Al3PtY3Si2 (No. 189), neutral yttrium-on-aluminum antisite, 27-atom host supercell by PBEsol => electronic density of states near the Fermi level (within about 0.4 eV) 0.430 states/eV per atom